First-principles data

- Rb4Fe2O5 (C2/c): r2SCAN maximum magnon velocity v_max 28 km s⁻¹
- Sc4PdIn3 (P4/mmm): r2SCAN maximum magnon velocity v_max 27 km s⁻¹
- V3Ga2Al (Cmmm): r2SCAN (remark: The state that began with all its spins parallel has lost its moments, and lies 75 meV per spin above this order in r2SCAN, which is far less than parallel spins do in the model. So its spins don't follow the model, and none of these values can be relied on) maximum magnon velocity v_max 160 km s⁻¹
- Y2ZrZn (P4/mmm): r2SCAN (remark: The state that began with all its spins parallel has lost its moments, and lies 27 meV per spin above this order in r2SCAN, which is far less than parallel spins do in the model. So its spins don't follow the model, and none of these values can be relied on) maximum magnon velocity v_max 110 km s⁻¹
- o-LiMnO2: r2SCAN maximum magnon velocity v_max 26 km s⁻¹
- CoRhCuGe (F-43m): r2SCAN maximum magnon velocity v_max 98 km s⁻¹
- Sc5Zn4In (P4/mmm): r2SCAN maximum magnon velocity v_max 25 km s⁻¹